First-principles data

According to HSEsol, a neutral Cd vacancy (V_Cd) in HgCdSSe (space group R3m) (supercell size: 28 atoms) has a theoretical largest eigenvalue gap in the neighborhood of the Fermi level of 0.455 eV, a theoretical energy separation between the highest filled and lowest empty states of 0.043 eV, a M_tot per cell of 2 μ_B and a highest spin moment of any atom of 0.218 μ_B.